{"compound": "low-density amorphous InGaZnO₄ (5.53 g/cm³) with one O atom replaced by F", "system": "charge +1, as a fluoride ion, with F bonded to Ga at 2.00 Å, In at 2.33 Å, In at 2.42 Å, In at 2.48 Å", "method": "r2SCAN", "remark": "a learned potential made the glass", "harmonic frequency of the defect's highest localized mode with the host clamped [cm-1]": 409, "net atomic charge of that F from Bader analysis [e]": -0.82}
{"compound": "isolated Cu adatom on Nb(110)", "method": "RPBE", "remark": "the same calculation in r2SCAN+rVV10 missed its lab check on metal adatoms", "atomic adsorption energy with respect to the isolated atom (negative means binding) [eV]": -2.979}
{"compound": "the reaction TaCp(CO)4* → Ta(CO)4* + (Cp)* on Si-terminated TaSi2(10-12)", "method": "optB88-vdW//rev-vdW-DF2", "remark": "the same calculation in rev-vdW-DF2 missed its lab check; the surface itself rearranges; DFT didn't follow the whole path", "energy barrier for the surface reaction from the adsorbed initial state [eV]": 1.04, "Ea,app (from the gas-phase reactant) [eV]": -0.16}
{"compound": "clean ruthenium (0001) surface", "system": "reaction [C2H3O2]* + HfCpCl3 → Cl* + [C2H3O2]Hf(C5H5)Cl2* (HfCpCl3 = trichloro(cyclopentadienyl)hafnium) at a full inhibitor layer of acetic acid (bound by AcOH → C2H3O2* + ½ H2; 7.6 per nm²), slab cell with a surface area of 1.57 nm²", "method": "r²SCAN+rVV10", "Bader charge of the reacting Ru atom at the transition state [e]": 0.08, "Bader charge of the reacting O atom at the transition state [e]": -1.26, "Bader charge of the reacting Hf atom at the transition state [e]": 2.42, "Bader charge of the reacting Cl atom at the transition state [e]": -0.64}
{"compound": "bare MgO(100)", "system": "intact adsorbed AlCl3, coverage 0.71 per nm²", "method": "r²SCAN on r²SCAN+rVV10 geometries", "adsorbate-induced VL shift vs. the surface before adsorption [eV]": 1.00}
{"compound": "gas-phase dissociation Zn(OEt)2 → Zn(OEt) + OEt", "method": "r²SCAN-D4//ωB97X-D3(BJ)", "remark": "not checked against measurements; a structure keeps a stray imaginary mode", "ΔE_diss(0 K) [eV]": 3.34}
{"compound": "disordered RuO₂/Ru(0001) with 3.8 OH nm⁻², a stand-in for ruthenium's native oxide", "system": "reaction O-H* + HfCl4 → O-HfCl3* + HCl at a full inhibitor layer of acetylacetone (enol) (bound by Hacac + OH* → C5H7O2* + H2O; 2.5 per nm²), less one molecule per cell,, slab cell with a surface area of 1.57 nm²", "method": "rev-vdW-DF2//r²SCAN+rVV10", "remark": "not checked against measurements; an unconfirmed saddle; its electronic state is in doubt; one patch of a glass that a learned potential made", "TS energy relative to separated reactants [eV]": -1.53, "activation energy Ea referenced to the adsorbed state [eV]": 0.14, "transition-state destabilization by the inhibitor (positive if raised), inhibited minus uninhibited surface at their respective best sites [eV]": -0.87}
{"compound": "OH-covered Si-terminated IrSi(011) (cell axes b < a < c)", "system": "lateral cell area: 1.57 nm²", "method": "RPBE//rev-vdW-DF2", "remark": "not checked against measurements; may be far too high, as forms that rebuild the surface were set aside", "average formation energy per adsorbate with respect to H₂O and H₂ gases, 6.4 adsorbates/nm² [eV]": -0.75}
{"compound": "Hg₂Cs", "space_group": "No. 74", "system": "structure optimized with r2SCAN, axes chosen so that c > b > a", "method": "HSE06 + Boltzmann transport with a constant relaxation time", "remark": "the same calculation in r2SCAN missed its lab check on Hall coefficients for a constant mean free path; a component's sign depends on the scattering that is assumed", "ordinary Hall coefficient for B ∥ a and ωcτ ≪ 1 at 295 K (RH < 0 for electrons) [×10⁻¹⁰ m³/C]": -7.48, "ordinary RH at 295 K (H ∥ b, low-field limit, negative if electron-like) [×10⁻¹⁰ m³/C]": -7.83, "295 K low-field ordinary Hall coefficient (B along c, electrons negative, holes positive) [×10⁻¹⁰ m³/C]": -2.93, "ordinary Hall coefficient R0 in the weak-field limit at 295 K, averaged over directions (negative for electron-like carriers) [×10⁻¹⁰ m³/C]": -6.08}
{"compound": "gas-phase dissociation WO2(NMe2)2⁺ → WO(NMe2)2 + O⁺", "method": "ωB97M-V//ωB97X-D3(BJ)", "remark": "not checked against measurements", "energy of dissociation at 0 K [eV]": 12.59}
{"compound": "Hf-doped wurtzite Al₀.₆₇Sc₀.₃₃N with Hf on 12.5% of cation sites and charge-compensating vacancies on 4.17% of cation sites", "system": "zero pressure, one Al₂₄Sc₁₆Hf₆N₄₈ SQS", "method": "PBEsol", "piezoelectrically stiffened longitudinal sound velocity along the c axis [km s⁻¹]": 6.93}
{"compound": "clean GaN(10-10) surface", "system": "surface N atom (bonded to 3 Ga, and to Si of the adsorbate; 0.2 Å above the adsorbate-free surface's top heavy atom) beside the adsorbed product of the step SiMe3(NMe2) → SiMe3* + NMe2*, coverage 1.01 × 10¹⁴ cm⁻²", "method": "r²SCAN on r²SCAN+rVV10 geometries", "remark": "the product may have lower forms", "net Bader charge of the nitrogen atom in the ground state [e]": -1.84, "Q_Bader of N (final state, incl. core-hole charge) [e]": -1.49}
{"compound": "polar Pca2₁ phase of Hf₀.₅Zr₀.₅O₂ with 6.25 cat.% Ga and compensating vacancies on 1.56% of O sites", "system": "(001) film, -2% biaxial strain, one Hf₁₅Zr₁₅Ga₂O₆₃ SQS", "method": "r²SCAN+rVV10", "remark": "not checked against measurements", "a-axis lattice constant [Å]": 5.139, "b lattice parameter [Å]": 4.926, "lattice constant c [Å]": 5.125}
{"compound": "a-MoO₃ with 4.1 OH/nm² (Mo native oxide model)", "system": "reaction MoF6 → MoF5* + F* (with one of the surface's OH pulled off it and onto the Mo, so that the unit has no bond to the surface), 1.46 nm² supercell, gas pressure 10 Pa", "method": "transition-state theory on optB88-vdW//r²SCAN+rVV10", "remark": "r2SCAN+rVV10 missed its lab check on sticking probabilities; a product has no bond to the surface, and might desorb; from a constrained structure, not a true saddle; one patch of a glass that a learned potential made; with estimated vibrations", "common logarithm of the rate coefficient for the reverse process (per second) at 250 °C": 6.0}
{"compound": "dissociation step *AlH(CH₃)₂Cl → *AlH(CH₃)Cl + *CH₃ on the (110) facet of NiAl terminated by both Al and Ni", "method": "RPBE//rev-vdW-DF2", "remark": "an earlier saddle may be higher", "energy barrier for the surface reaction from the adsorbed initial state [eV]": 0.73}
{"compound": "gas-phase dissociative ionization e⁻ + tBuCl → CH3CCl(CH2)CH3⁺ (rearranged) + H + 2 e⁻", "system": "parent molecule: tert-butyl chloride", "method": "B2GP-PLYP-D3(BJ)//ωB97X-D3(BJ)", "remark": "this method's mean absolute error is over its lab check's limit", "thermodynamic threshold energy at 0 K [eV]": 11.20}